Calculated properties

Compound, Symmetry, Case, Method, Remark, Zero-phonon energy for hole capture at a centre of charge +4 [eV], Reorganisation energy λ for hole capture by a centre of charge +4 [eV], Average phonon energy for hole capture in charge state +4 [meV], Lower-bound Huang-Rhys factor for capture of a hole by the defect with charge +4, Classical hole capture barrier from the configuration coordinate diagram (initial charge +4) [eV], PL peak position for radiative hole capture by the +4 charge state [eV]
ordered Hf0.5Zr0.5O2, "Cmmm, #65", interstitial tantalum atom, HSE06 hybrid DFT, a lower state may be missing; an unsure finite-size correction; a charge may not be stable; this method missed its lab check on levels, 3.29, 1.11, 73, 15.2, 1.08, 2.18